First-principles data

PBEsol run on BaAl2TiO6 (R32) finished: E_form = -2.79 eV atom⁻¹
PET-OMAD-S (machine-learned potential) run on 3C-SiC, +3% (111) biaxial strain finished: energy relative to the unstrained structure = 30.42 meV per atom, half-trace of the in-plane stress tensor (compression negative) = 14.84 GPa
PBE run on AgIn2 (#160) finished: ρ_calc = 7.943 g/cm^3, mean NN distance = 2.960 Å, unit-cell parameter a = 3.415 Å, unit cell dimension c = 20.95 Å, avg. NN distance at the Ag site (6 neighbors) = 2.961 Å
rev-vdW-DF2 run on Mn2AsP2 (#194), +0.75% (11-20) biaxial strain finished: theoretical band gap = 0.00 eV
PBEsol run on LiGaVS4 (#74), +3% (100) biaxial strain finished: unit-cell parameter a = 6.485 Å, unit-cell edge length b = 7.414 Å, unit cell dimension c = 10.73 Å, ρ_calc = 3.295 g/cm^3, mean NN distance = 2.388 Å, shortest S nearest-neighbour distance = 2.368 Å
PBEsol run on Ba2ZrTiO6 (Fm-3m), +0.5% uniaxial strain along [110] (remark: doubtful) finished: reciprocal of the direction-averaged inverse hole effective mass = 1.189 m0
PBE run on CsTlF3 (#221) finished: ρ_calc = 5.981 g/cm^3, mean NN distance = 2.590 Å, unit-cell parameter a = 4.784 Å, avg. NN distance at the F site (2 neighbors) = 2.392 Å
SevenNet-l3i5 (machine-learned potential) run on Pd3Cu3Sn2 (Pmm2) finished: lowest ω_opt(Γ) (< 0 if imaginary) = 56.44 1/cm
PBEsol run on ordered Ba0.5Ca0.5RuO3 (#121), in the SrCaRu2O6 lattice finished: total magnetic moment per atom = 0.32 μB per atom
MACE-MPA-0 (machine-learned potential) run on ordered Ga1.5Al0.5NAs (#35), +1% equibiaxial strain in (001), other strain components zero (remark: doubtful: it relaxed to a cell whose proportions differ from the given one's by over 8%) finished: energy relative to the unstrained structure = 1.507 meV per atom, half-trace of the in-plane stress tensor (compression negative) = 1.432 GPa
rev-vdW-DF2 run on GeBi2Sb2Te7 (#156), -0.8% (0001) biaxial strain (remark: doubtful: the gap is so narrow that the bands may be inverted) finished: electron effective mass = 0.11 m0
PET-OMat-S (machine-learned potential) run on Be2BVO6 (#146) (remark: without LO-TO splitting) finished: ω_max(Γ) = 1157 1/cm
AM05 run on CaBi2SnO6 (R-3) (remark: doubtful) finished: reciprocal of the direction-averaged inverse hole effective mass = 4.787 m0
LDA run on ordered Sn0.25Ge0.75O2 (#12), +0.5% uniaxial deformation along [001] finished: reciprocal of the direction-averaged inverse hole effective mass = 1.318 m0, energy relative to the unstrained structure = 0.115 meV per atom
r2SCAN run on HfWN (#157), +1.6% (11-20) biaxial strain (remark: doubtful) finished: energy relative to the unstrained structure = 10.86 meV per atom
PBEsol run on NaAuSe (#194) (remark: without LO-TO splitting) finished: ω_max(Γ) = 147 1/cm